{"compound": "non-polar orthorhombic Hf0.5Zr0.5O2 (space group Pbcn) co-doped with 6.25 cat.% Sc and 6.25 cat.% Ta", "system": "stress-free, one quasi-random Hf14Zr14Sc2Ta2O64 cell", "method": "DFT-LDA", "remark": "not checked against measurements", "shortest pseudocubic lattice parameter [Å]": 4.921, "intermediate edge length of the pseudocubic cell [Å]": 5.126, "largest pseudocubic lattice parameter [Å]": 5.586}
{"compound": "polar orthorhombic (Pca21) HfO2 with Ca on 3.12% of the cation sites and compensating vacancies on 1.56% of the O sites", "system": "clamped to the polar phase's (111) plane at +2% biaxial strain, in its own lowest orientation, one quasi-random Hf31CaO63 cell", "method": "DFT-LDA", "remark": "not checked against measurements", "shortest pseudocubic lattice parameter [Å]": 5.024, "intermediate edge length of the pseudocubic cell [Å]": 5.047, "largest pseudocubic lattice parameter [Å]": 5.227}
{"compound": "polar orthorhombic Hf0.5Zr0.5O2 (space group 29) with cation-site La at 6.25% and compensating O vacancies on 1.56% of the O sublattice", "system": "clamped to the polar phase's (111) plane at +1% biaxial strain, in its own lowest orientation, one quasi-random Hf15Zr15La2O63 cell", "method": "r2SCAN meta-GGA", "remark": "not checked against measurements", "shortest pseudocubic lattice parameter [Å]": 5.101, "intermediate edge length of the pseudocubic cell [Å]": 5.142, "largest pseudocubic lattice parameter [Å]": 5.318}
{"compound": "tetragonal (P42/nmc) Hf0.5Zr0.5O2 with Ti on 6.25% of the cation sites", "system": "clamped to the polar phase's (001) plane at -3% biaxial strain, in its own lowest orientation, one quasi-random Hf15Zr15Ti2O64 cell", "method": "DFT-LDA", "remark": "not checked against measurements", "shortest pseudocubic lattice parameter [Å]": 4.827, "intermediate edge length of the pseudocubic cell [Å]": 5.030, "largest pseudocubic lattice parameter [Å]": 5.180}
{"compound": "ZrO2:Ga,Nb (6.25 and 6.25 cat%, respectively) in the monoclinic P21/c phase", "system": "stress-free, one quasi-random Zr28Ga2Nb2O64 cell", "method": "DFT-LDA", "remark": "not checked against measurements", "shortest pseudocubic lattice parameter [Å]": 5.062, "intermediate edge length of the pseudocubic cell [Å]": 5.140, "largest pseudocubic lattice parameter [Å]": 5.240}
{"compound": "tetragonal (P42/nmc) ZrO2 with Y on 6.25% of the cation sites and compensating vacancies on 1.56% of the O sites", "system": "clamped to the polar phase's (001) plane at 0% biaxial strain, in its own lowest orientation, one quasi-random Zr30Y2O63 cell", "method": "r2SCAN+rVV10", "remark": "not checked against measurements", "shortest pseudocubic lattice parameter [Å]": 5.076, "intermediate edge length of the pseudocubic cell [Å]": 5.093, "largest pseudocubic lattice parameter [Å]": 5.281}
{"compound": "Ba-doped antipolar orthorhombic Pbca HfO2 with 3.12% Ba on the cation sites and 1.56% charge-compensating O vacancies on the O sites", "system": "clamped to the polar phase's (111) plane at -3% biaxial strain, in its own lowest orientation, one quasi-random Hf31BaO63 cell", "method": "r2SCAN meta-GGA", "remark": "not checked against measurements", "shortest pseudocubic lattice parameter [Å]": 4.964, "intermediate edge length of the pseudocubic cell [Å]": 5.048, "largest pseudocubic lattice parameter [Å]": 5.196}
{"compound": "europium-doped tetragonal HfO2 (space group P42/nmc) with Eu on 12.5% of its cation sites and compensating vacancies on 3.12% of its O sites", "system": "stress-free, one quasi-random Hf28Eu4O62 cell", "method": "r2SCAN+rVV10", "remark": "not checked against measurements; the tetragonal cell is distorted, and is tetragonal only on average", "shortest pseudocubic lattice parameter [Å]": 5.123, "intermediate edge length of the pseudocubic cell [Å]": 5.123, "largest pseudocubic lattice parameter [Å]": 5.143}